Relaxed structures from a DFT study of interstitial O at the threading screw (c-type) dislocation in AlN (P63mc)

They can include metastable forms and reference structures, such as a clean host or a free molecule. Learned potentials proposed many of the starting structures, and made any amorphous part.

The defect in the dipole's cell (Al336N336O, charge -1, net moment 1 μB), relaxed in r2SCAN:
673
Lattice="17.0646 -18.8737 2.4891 20.2065 18.8737 -2.4891 0 0 9.9566" pbc="T T T"
N 26.648 11.683 -1.417
N 17.376 11.677 -1.302
N 20.463 11.692 -1.189
N 23.557 11.693 -1.229
N 15.834 14.339 -1.249
N 18.914 14.405 -1.065
Al 14.23 9.898 -1.01
N 22.014 14.402 -1.029
Al 26.673 9.877 -0.88
Al 15.802 7.227 -0.82
Al 25.117 7.186 -0.767
Al 17.353 9.886 -0.751
Al 15.792 12.549 -0.785
N 20.461 17.105 -0.762
Al 23.564 9.885 -0.692
Al 25.123 12.576 -0.669
Al 17.349 4.506 -0.563
Al 23.577 4.482 -0.555
Al 18.903 7.19 -0.649
Al 22.012 7.185 -0.632
Al 20.457 9.885 -0.647
Al 18.903 12.585 -0.598
Al 22.013 12.582 -0.56
Al 20.457 4.494 -0.484
Al 17.34 15.273 -0.457
Al 20.457 15.275 -0.358
N 34.377 1.815 -0.218
N 4.918 4.508 -0.1
Al 1.807 0.885 0.11
Al 4.904 0.884 0.103
N 31.183 1.836 0.138
N 7.984 4.619 0.101
Al 14.114 -0.92 0.193
Al 26.546 -0.937 0.191
Al 35.962 0.884 0.167
N 9.338 2.079 0.179
N 32.849 4.525 0.218
Al 7.946 0.929 0.257
Al 32.788 0.892 0.325
N 9.601 7.215 0.404
Al 15.766 -3.578 0.486
Al 25.067 -3.595 0.484
Al 6.458 3.599 0.488
N 11.159 9.909 0.549
N 11.069 -4.501 0.601
Al 29.646 -1.445 0.602
N 11.161 4.511 0.59
N 29.755 -4.509 0.698
Al 11.068 1.504 0.675
N 29.71 4.518 0.655
Al 12.666 -3.527 0.822
Al 7.982 6.355 0.81
N 12.71 7.214 0.764
Al 26.596 -6.347 0.882
Al 28.052 -3.757 0.902
Al 31.32 3.566 0.918
Al 9.451 3.777 0.887
N 28.185 7.198 0.862
N 14.258 9.916 0.892
N 12.875 1.968 1.036
N 26.634 9.88 1.02
N 7.984 -4.486 1.061
N 31.449 -1.927 1.081
N 28.128 1.819 1.102
N 26.589 4.518 1.061
N 14.281 4.56 1.096
N 15.816 7.218 1.081
N 25.074 7.198 1.129
N 17.363 9.904 1.147
N 15.808 12.617 1.107
Al 11.133 -6.287 1.178
N 9.569 -1.735 1.23
Al 11.12 6.313 1.17
N 23.541 9.899 1.208
N 25.096 12.597 1.233
Al 9.574 -8.994 1.314
Al 29.734 -6.282 1.293
N 17.344 4.477 1.337
N 23.535 4.475 1.347
Al 29.777 6.284 1.273
N 18.901 7.184 1.251
N 21.993 7.184 1.269
Al 12.674 9.011 1.324
N 20.453 9.895 1.253
N 18.912 12.608 1.301
N 22.003 12.602 1.34
N 4.909 -4.476 1.357
N 20.44 4.473 1.417
N 17.37 15.318 1.434
Al 9.569 -3.618 1.516
N 6.437 -1.775 1.538
N 25.071 1.772 1.507
Al 28.178 3.642 1.499
Al 28.222 8.979 1.458
Al 14.221 11.712 1.496
N 20.462 15.303 1.54
Al 8.02 -6.303 1.552
N 15.768 1.752 1.572
N 21.983 1.768 1.644
Al 12.705 3.688 1.558
Al 26.653 6.303 1.611
Al 14.237 6.351 1.577
Al 15.786 9.016 1.631
Al 31.318 -3.612 1.67
N 3.36 -1.771 1.687
N 34.393 -1.751 1.705
N 18.876 1.77 1.652
Al 25.105 8.984 1.709
Al 26.657 11.649 1.666
Al 17.335 6.3 1.811
Al 23.555 6.289 1.838
Al 18.895 8.99 1.805
Al 22.004 8.986 1.832
Al 17.341 11.697 1.771
Al 23.559 11.682 1.849
Al 15.765 14.42 1.785
Al 6.474 -3.611 1.925
Al 29.479 0.962 1.937
Al 15.773 3.61 1.909
Al 25.111 3.602 1.909
Al 20.447 6.29 1.902
Al 20.451 11.685 1.886
N 17.294 -0.928 1.977
N 20.406 -0.924 1.953
N 23.489 -0.936 1.959
N 26.486 -0.944 2.047
N 1.805 0.925 2.011
N 4.908 0.931 2.008
Al 18.895 14.383 2.016
Al 22.01 14.377 2.048
Al 3.364 -3.602 2.092
N 14.091 -0.973 2.112
N 7.953 0.943 2.123
Al 26.589 0.892 2.143
N 35.958 0.932 2.061
Al 18.885 3.601 2.06
Al 21.998 3.597 2.059
N 18.864 -3.612 2.244
Al 7.887 -0.884 2.233
N 29.403 -0.756 2.211
Al 10.671 -0.708 2.209
Al 14.137 0.949 2.182
N 32.773 0.953 2.237
N 18.873 -14.375 2.344
N 21.974 -3.618 2.251
Al 32.714 -0.964 2.331
Al 17.316 0.912 2.323
Al 20.432 0.91 2.341
Al 23.54 0.906 2.302
Al 20.459 17.072 2.306
N 15.753 -14.373 2.441
N 20.425 -6.298 2.427
N 15.749 -3.616 2.382
N 25.08 -3.631 2.389
Al 1.805 -0.909 2.4
Al 4.9 -0.911 2.35
Al 35.954 -0.907 2.412
N 10.981 1.008 2.44
N 6.477 3.623 2.394
N 17.319 -11.687 2.52
N 20.428 -11.68 2.488
N 18.873 -8.99 2.517
N 21.979 -8.981 2.549
N 17.317 -6.299 2.485
N 23.538 -6.309 2.52
N 23.524 -11.646 2.607
N 15.769 -8.999 2.632
Al 18.86 -1.781 2.646
Al 21.956 -1.783 2.647
N 14.208 -11.67 2.697
N 25.1 -8.993 2.731
N 14.209 -6.337 2.688
N 12.637 -3.679 2.727
Al 15.737 -1.766 2.719
Al 25.014 -1.788 2.736
Al 3.356 1.781 2.69
N 9.555 3.702 2.746
N 8.027 6.33 2.71
N 26.646 -6.316 2.779
N 28.169 -3.645 2.766
Al 6.439 1.787 2.784
Al 34.393 1.76 2.823
N 31.332 3.73 2.803
Al 17.32 -15.295 2.894
Al 20.424 -15.295 2.867
N 12.645 -8.989 2.885
Al 20.421 -4.48 2.895
Al 28.087 -1.733 2.869
Al 18.877 -12.598 3.04
N 11.082 -11.674 2.993
Al 17.324 -4.479 2.957
Al 23.52 -4.488 2.972
Al 4.91 4.486 2.975
Al 14.212 -15.296 3.065
Al 15.775 -12.597 3.144
Al 21.972 -12.586 3.084
Al 17.333 -9.9 3.146
Al 20.426 -9.888 3.107
Al 18.878 -7.185 3.064
Al 21.972 -7.179 3.087
N 11.086 -6.301 3.079
Al 9.495 1.857 3.051
N 11.161 6.285 3.07
Al 23.515 -9.868 3.221
N 9.536 -8.988 3.213
Al 15.79 -7.205 3.191
N 29.784 -6.229 3.196
Al 14.241 -4.538 3.172
Al 7.979 4.527 3.232
N 29.737 6.298 3.171
N 12.712 8.98 3.224
Al 14.232 -9.89 3.327
Al 25.07 -7.192 3.268
Al 26.603 -4.498 3.253
Al 12.725 -1.957 3.315
Al 32.911 4.549 3.277
Al 12.676 -12.581 3.386
N 9.428 -3.723 3.385
Al 31.395 1.991 3.386
N 28.035 3.766 3.379
N 28.193 8.99 3.358
N 14.27 11.681 3.394
Al 26.637 -9.865 3.475
Al 12.68 -7.203 3.476
N 7.96 -6.328 3.453
N 12.671 3.53 3.455
N 14.25 6.278 3.472
N 26.598 6.344 3.513
Al 9.567 7.2 3.474
N 15.81 8.981 3.53
Al 11.124 -9.898 3.621
Al 28.193 -7.159 3.587
N 31.325 -3.408 3.607
N 29.635 1.561 3.618
N 25.08 9 3.61
Al 11.127 9.898 3.626
N 26.64 11.67 3.567
Al 11.103 -4.516 3.667
Al 11.077 4.505 3.688
Al 29.746 4.472 3.718
N 17.348 6.271 3.71
N 23.532 6.277 3.741
N 18.912 8.972 3.704
N 22.001 8.982 3.734
N 17.386 11.667 3.665
N 23.555 11.699 3.749
N 15.884 14.346 3.667
Al 9.569 -7.212 3.836
Al 29.729 -4.409 3.778
N 6.435 -3.575 3.834
N 10.965 -1.367 3.803
N 15.786 3.566 3.8
N 25.062 3.573 3.821
N 20.445 6.271 3.802
N 20.467 11.687 3.788
Al 12.665 7.199 3.853
Al 28.217 7.191 3.93
N 18.937 14.389 3.917
N 22.026 14.401 3.949
N 3.348 -3.572 3.992
N 26.56 0.852 4.014
N 18.883 3.574 3.959
N 21.977 3.57 3.959
Al 14.228 9.892 3.971
N 7.909 -0.866 4.079
N 14.126 0.869 4.097
Al 27.972 2.056 4.143
Al 14.2 4.494 4.149
Al 26.665 9.872 4.102
Al 7.972 -4.597 4.177
Al 9.291 -2.056 4.21
N 4.891 -0.876 4.249
N 17.307 0.878 4.216
N 20.422 0.879 4.241
N 23.514 0.871 4.205
Al 26.599 4.592 4.197
Al 15.778 7.196 4.157
Al 25.089 7.218 4.216
Al 17.349 9.875 4.223
Al 15.814 12.553 4.166
N 20.514 17.104 4.208
N 1.81 -0.876 4.296
N 35.982 -0.864 4.3
N 32.833 -0.831 4.273
Al 12.462 1.77 4.255
Al 18.89 7.185 4.327
Al 21.998 7.189 4.347
Al 20.453 9.883 4.331
Al 23.555 9.895 4.288
Al 25.124 12.579 4.309
Al 4.908 -4.505 4.435
Al 17.316 4.496 4.412
Al 23.541 4.495 4.427
Al 18.909 12.574 4.381
Al 22.014 12.583 4.419
N 18.882 -1.812 4.545
N 21.979 -1.816 4.548
Al 20.436 4.494 4.494
Al 17.375 15.267 4.509
N 15.802 -1.823 4.614
N 25.068 -1.83 4.638
N 3.387 1.81 4.59
Al 15.709 1.806 4.592
Al 25.086 1.797 4.621
Al 20.475 15.274 4.614
N 28.059 -2.056 4.727
Al 6.439 -1.809 4.676
Al 34.4 -1.788 4.721
N 6.523 1.81 4.685
Al 18.865 1.808 4.722
Al 21.984 1.805 4.723
N 34.457 1.831 4.723
N 17.321 -15.262 4.793
N 20.432 -15.262 4.768
N 20.433 -4.502 4.796
Al 3.357 -1.808 4.771
Al 31.256 -1.661 4.758
N 18.881 -12.579 4.94
N 17.328 -4.507 4.856
N 23.55 -4.513 4.874
N 9.703 1.859 4.909
N 4.942 4.498 4.878
N 14.206 -15.258 4.961
N 15.767 -12.575 5.044
N 21.988 -12.571 4.985
N 17.33 -9.897 5.046
N 20.435 -9.885 5.008
N 18.881 -7.196 4.964
N 21.99 -7.192 4.989
Al 20.433 -0.882 5.034
N 23.542 -9.877 5.12
N 15.789 -7.226 5.089
N 14.266 -4.615 5.067
N 26.666 -4.547 5.147
N 12.915 -2.075 5.147
Al 17.344 -0.88 5.05
Al 23.524 -0.879 5.053
Al 26.635 -0.914 5.091
Al 1.826 0.885 5.089
Al 4.94 0.881 5.092
Al 36 0.887 5.142
N 8.06 4.517 5.122
Al 17.313 -17.093 5.204
N 14.215 -9.873 5.226
N 25.103 -7.21 5.165
Al 14.307 -0.924 5.22
Al 8.133 0.923 5.187
N 31.522 2.021 5.227
N 32.899 4.594 5.178
N 12.665 -12.525 5.279
Al 18.886 -3.578 5.323
Al 21.985 -3.581 5.328
Al 32.951 0.926 5.336
Al 18.877 -14.396 5.422
N 26.671 -9.883 5.374
N 12.651 -7.206 5.378
Al 15.791 -3.594 5.448
O 29.956 -0.543 5.423
N 9.611 7.195 5.372
Al 15.775 -14.398 5.519
N 11.093 -9.887 5.521
N 28.24 -7.193 5.486
Al 20.432 -6.278 5.506
Al 25.084 -3.591 5.476
Al 6.481 3.581 5.482
N 11.155 9.88 5.525
Al 17.334 -11.699 5.598
Al 20.427 -11.689 5.566
Al 18.883 -8.987 5.595
Al 21.975 -8.977 5.63
Al 17.34 -6.286 5.56
Al 23.532 -6.283 5.602
N 11.092 -4.504 5.566
Al 29.807 1.251 5.593
N 11.181 4.505 5.581
N 29.733 4.504 5.625
Al 23.514 -11.67 5.694
Al 15.798 -9.002 5.713
N 9.541 -7.201 5.737
N 29.836 -4.475 5.681
Al 11.189 -1.496 5.651
Al 14.242 -11.671 5.774
Al 25.079 -8.989 5.81
Al 14.269 -6.349 5.781
Al 9.583 3.532 5.807
Al 8.02 6.296 5.781
N 12.707 7.194 5.75
N 28.186 7.206 5.832
Al 26.629 -6.308 5.854
Al 12.801 -3.772 5.856
Al 28.172 -3.608 5.866
Al 31.407 3.705 5.948
N 14.262 9.882 5.87
Al 12.679 -8.999 5.963
N 9.382 -1.96 6.021
N 28.034 1.91 5.967
N 14.27 4.49 6.032
N 26.646 9.9 6.002
Al 11.122 -11.689 6.077
Al 11.132 -6.305 6.144
N 7.973 -4.551 6.081
N 26.615 4.535 6.097
N 15.812 7.19 6.053
N 25.08 7.207 6.115
N 17.376 9.867 6.122
N 15.86 12.521 6.068
N 12.686 1.743 6.196
Al 11.116 6.289 6.16
Al 29.777 6.289 6.228
N 18.907 7.173 6.229
N 21.998 7.181 6.249
N 20.46 9.888 6.233
N 23.547 9.903 6.188
N 25.109 12.607 6.208
Al 9.575 -8.998 6.29
Al 29.745 -6.268 6.269
N 4.912 -4.471 6.335
N 17.346 4.477 6.315
N 23.544 4.467 6.327
Al 12.675 8.991 6.303
N 18.925 12.59 6.284
N 22.013 12.602 6.319
N 20.448 4.469 6.396
Al 28.229 8.987 6.435
N 17.382 15.288 6.422
Al 9.55 -3.68 6.54
N 25.117 1.73 6.521
N 15.817 1.778 6.496
Al 12.683 3.623 6.488
Al 28.212 3.629 6.528
Al 14.232 6.304 6.531
Al 14.237 11.674 6.462
N 20.479 15.3 6.514
Al 8.015 -6.344 6.555
N 31.674 -1.861 6.623
N 34.569 -1.778 6.617
N 6.492 -1.746 6.572
N 18.896 1.77 6.624
N 22.003 1.762 6.626
Al 26.663 6.322 6.607
Al 15.789 8.99 6.604
Al 26.681 11.681 6.644
Al 31.398 -3.678 6.696
N 3.389 -1.767 6.671
Al 25.114 8.996 6.691
Al 17.339 6.296 6.789
Al 23.563 6.285 6.818
Al 18.907 8.974 6.785
Al 22.012 8.984 6.811
Al 17.37 11.645 6.752
Al 23.572 11.687 6.827
Al 15.854 14.259 6.805
Al 6.483 -3.605 6.904
N 20.444 -0.925 6.934
N 23.564 -0.938 6.948
Al 15.78 3.613 6.887
Al 25.125 3.585 6.886
Al 20.453 6.285 6.881
Al 20.465 11.679 6.866
N 26.794 -1.012 7.007
N 17.343 -0.928 6.956
N 1.833 0.927 6.99
N 4.953 0.933 6.987
N 35.999 0.932 7.05
Al 18.893 3.601 7.036
Al 22.008 3.593 7.041
Al 18.919 14.371 6.99
Al 22.026 14.377 7.026
N 17.339 -17.059 7.104
Al 3.375 -3.599 7.074
N 14.303 -0.936 7.084
Al 26.759 0.911 7.106
N 8.159 0.979 7.108
N 18.882 -3.612 7.224
N 21.992 -3.618 7.227
Al 8.122 -0.945 7.177
Al 30.346 -0.635 7.187
Al 11.573 0.728 7.176
Al 14.363 0.89 7.194
N 32.925 0.93 7.21
N 18.887 -14.375 7.322
Al 4.945 -0.908 7.333
Al 17.355 0.913 7.297
Al 20.453 0.909 7.321
Al 23.573 0.904 7.293
Al 20.492 17.064 7.297
N 15.773 -14.363 7.419
N 20.433 -6.3 7.406
N 15.773 -3.619 7.353
N 25.109 -3.635 7.368
N 11.28 -0.989 7.408
Al 1.843 -0.907 7.38
Al 33.121 -0.899 7.359
Al 36.048 -0.909 7.4
N 6.498 3.619 7.378
N 17.328 -11.683 7.499
N 20.439 -11.684 7.467
N 18.88 -8.992 7.496
N 21.988 -8.99 7.529
N 17.327 -6.301 7.461
N 23.546 -6.308 7.501
N 23.547 -11.679 7.59
N 15.777 -8.991 7.612
Al 18.893 -1.781 7.629
Al 21.999 -1.785 7.624
N 29.818 1.076 7.615
N 14.225 -11.647 7.673
N 25.101 -9.008 7.707
N 14.225 -6.323 7.682
N 26.652 -6.349 7.743
N 12.696 -3.693 7.715
N 28.217 -3.71 7.744
Al 15.813 -1.783 7.74
Al 25.137 -1.778 7.678
Al 3.384 1.784 7.665
Al 6.511 1.77 7.719
N 9.611 3.684 7.713
N 8.039 6.338 7.673
Al 20.439 -15.296 7.845
Al 34.443 1.787 7.838
N 31.34 3.694 7.828
Al 17.334 -15.293 7.871
N 12.649 -8.98 7.863
Al 17.339 -4.484 7.932
Al 20.435 -4.48 7.874
Al 14.233 -15.28 8.03
Al 18.884 -12.598 8.019
N 11.092 -11.663 7.979
Al 18.885 -7.187 8.043
N 11.091 -6.276 8.045
Al 23.535 -4.481 7.954
Al 12.757 -1.848 8.016
Al 4.921 4.479 7.957
Al 15.784 -12.589 8.12
Al 21.982 -12.596 8.066
Al 17.338 -9.897 8.126
Al 20.431 -9.892 8.086
Al 21.979 -7.183 8.066
N 11.164 6.304 8.062
N 29.74 6.292 8.131
Al 23.524 -9.89 8.198
N 9.54 -8.97 8.192
Al 15.8 -7.2 8.178
Al 25.071 -7.206 8.241
N 29.776 -6.315 8.168
Al 14.271 -4.522 8.199
Al 26.613 -4.541 8.203
Al 31.327 1.861 8.191
Al 8.007 4.54 8.161
N 12.712 8.989 8.203
Al 14.239 -9.876 8.308
Al 28.185 -1.955 8.259
Al 9.522 1.962 8.301
Al 32.917 4.522 8.285
N 28.197 8.983 8.335
Al 12.702 -12.544 8.37
Al 12.684 -7.193 8.45
N 9.581 -3.52 8.438
N 28.205 3.548 8.426
N 12.823 3.729 8.358
N 14.29 6.334 8.433
N 14.262 11.682 8.366
Al 26.634 -9.888 8.451
N 8.001 -6.271 8.45
N 31.441 -3.823 8.542
N 26.644 6.283 8.5
Al 9.568 7.202 8.458
N 15.82 9 8.506
Al 11.126 -9.886 8.601
Al 28.183 -7.199 8.569
Al 11.148 4.518 8.647
N 25.096 8.984 8.588
Al 11.122 9.892 8.606
Al 11.176 -4.497 8.664
N 29.916 -1.4 8.735
Al 29.796 4.5 8.718
N 17.361 6.281 8.692
N 23.549 6.266 8.717
N 18.915 8.976 8.686
N 22.006 8.98 8.712
Al 9.586 -7.192 8.827
Al 29.756 -4.533 8.761
N 6.466 -3.56 8.795
N 11.284 1.378 8.778
N 25.098 3.549 8.777
N 15.818 3.58 8.797
N 20.456 6.272 8.781
Al 12.681 7.213 8.82
N 18.906 3.574 8.935
N 22.001 3.569 8.939
Al 28.23 7.185 8.919
N 3.369 -3.571 8.972
N 26.724 0.817 9.015
N 14.342 0.872 9.042
Al 8.054 -4.488 9.135
N 8.13 -0.863 9.092
Al 28.432 1.738 9.103
Al 26.683 4.483 9.136
Al 14.282 4.599 9.148
Al 31.596 -2.063 9.196
N 4.948 -0.874 9.226
N 33.012 -0.859 9.197
N 17.364 0.879 9.197
N 20.452 0.879 9.22
N 23.564 0.87 9.186
Al 12.961 2.06 9.18
Al 9.794 -1.766 9.25
N 1.835 -0.879 9.279
N 36.02 -0.88 9.301
Al 4.939 -4.494 9.411
N 18.857 -1.81 9.528
N 21.963 -1.818 9.52
Al 6.547 -1.802 9.591
N 15.723 -1.807 9.642
N 25.04 -1.842 9.567
N 3.36 1.812 9.564
N 6.447 1.827 9.615
Al 15.816 1.812 9.632
Al 25.183 1.785 9.558
N 20.444 -15.261 9.744
Al 3.395 -1.807 9.743
Al 18.904 1.809 9.708
Al 22.02 1.803 9.7
N 17.332 -15.258 9.772
N 17.303 -4.499 9.835
N 20.42 -4.501 9.774
Al 34.463 -1.811 9.768
N 14.221 -15.252 9.933
N 18.882 -12.576 9.919
N 18.87 -7.192 9.944
N 23.529 -4.515 9.853
N 12.542 -1.855 9.874
N 15.769 -12.569 10.021
N 21.992 -12.577 9.966
N 17.323 -9.887 10.025
N 20.431 -9.885 9.986
N 21.98 -7.193 9.965
Al 17.308 -0.878 10.039
Al 20.42 -0.884 10.01
Al 23.512 -0.888 10.013
N 23.535 -9.884 10.095
N 15.763 -7.197 10.075
N 25.08 -7.236 10.14
N 26.589 -4.631 10.094
N 14.187 -4.514 10.09
N 27.922 -2.106 10.075
Al 17.34 -17.086 10.186
N 14.21 -9.872 10.207
N 12.667 -12.544 10.268
N 12.637 -7.195 10.347
Al 18.87 -3.577 10.301
Al 21.972 -3.58 10.306
Al 18.885 -14.393 10.4
N 26.665 -9.887 10.353
Al 15.783 -14.39 10.496
Al 20.429 -11.689 10.544
N 11.093 -9.884 10.499
N 28.22 -7.208 10.472
Al 17.328 -6.278 10.542
Al 20.424 -6.277 10.484
Al 17.333 -11.692 10.577
Al 18.879 -8.984 10.574
Al 21.972 -8.978 10.605
Al 23.522 -6.287 10.576
Al 23.518 -11.673 10.664
Al 15.786 -8.986 10.692
N 9.544 -7.193 10.724
Al 14.24 -11.673 10.756
Al 25.069 -9.001 10.788
Al 14.227 -6.295 10.753
Al 12.676 -8.988 10.941
Al 11.124 -11.687 11.05
N 17.312 -17.061 12.085
